Calculated properties

We ran r2SCANh on Y2PtZrO6 (C2/m) and found that its calculated lowest direct bandgap is 2.79 eV, its calculated Eg (with SOC) is 2.39 eV, its theoretical density is 6.93 g/cc and its energy relative to competing phases is 63 meV per atom.

When CrRhS3 (R-3) is calculated with r2SCAN+rVV10, the calculated lowest direct bandgap is 0.93 eV.